Formula; Case; Method; Remark; Segregation energy from a substitutional site in bulk Cu (negative if bound) [eV]
Au-doped Σ9 (221)[1-10] symmetric tilt grain boundary of fcc Cu; substituting on the most compressed Cu site, one solute atom per 0.77 nm²; r2SCAN meta-GGA; this method missed its lab check; 0.06